Zr₄SnSe₈ (R3̄m) | r2SCAN+rVV10 | permittivity at 633 nm (ε1) 13 | permittivity at 633 nm (ε2) 7.6
BiSb₂Te₃ (P3̄m1) | r2SCAN+rVV10 | permittivity at 633 nm (ε1) 6.8 | permittivity at 633 nm (ε2) 60
Ni₅Ga₂Sn (I4/mmm) | r²SCAN | permittivity at 633 nm (ε1) -7.7 | permittivity at 633 nm (ε2) 15
NiAs (nickel arsenide) (P6̄m2) | r²SCAN | permittivity at 633 nm (ε1) -8.5 | permittivity at 633 nm (ε2) 14
skutterudite EuRu₄P₁₂ | r²SCAN | permittivity at 633 nm (ε1) 18 | permittivity at 633 nm (ε2) 7.6
AgIn₆Ga₂ (C2/m) | r²SCAN | permittivity at 633 nm (ε1) -36 | permittivity at 633 nm (ε2) 21
Pd2Au7 (P-31m) | r²SCAN | permittivity at 633 nm (ε1) -9.4 | permittivity at 633 nm (ε2) 13
MgPt₄CuGa₂ (R3̄m) | r²SCAN | permittivity at 633 nm (ε1) -3.9 | permittivity at 633 nm (ε2) 9.3
Sc5ON4 (Immm) | r²SCAN | permittivity at 633 nm (ε1) 2.0 | permittivity at 633 nm (ε2) 0.49
Ba₂Ni₂Ir (R3̄m) | r2SCAN+rVV10 | permittivity at 633 nm (ε1) 0.26 | permittivity at 633 nm (ε2) 11
Y₂Pd₃P (Fmmm) | r²SCAN | permittivity at 633 nm (ε1) -4.8 | permittivity at 633 nm (ε2) 21
Zn₃In₂Ga₄ (Fmmm) | r²SCAN | permittivity at 633 nm (ε1) -47 | permittivity at 633 nm (ε2) 25
LaCu₂Ga₂ (P4/nmm) | r²SCAN | permittivity at 633 nm (ε1) -5.9 | permittivity at 633 nm (ε2) 13
SrIrIn₃Ga (Pmma) | r²SCAN | permittivity at 633 nm (ε1) 8.3 | permittivity at 633 nm (ε2) 27
Zr4Sb2AsP (P-3m1) | r²SCAN | permittivity at 633 nm (ε1) 3.9 | permittivity at 633 nm (ε2) 17
TmPdAl (Pnma) | r²SCAN | permittivity at 633 nm (ε1) -4.0 | permittivity at 633 nm (ε2) 18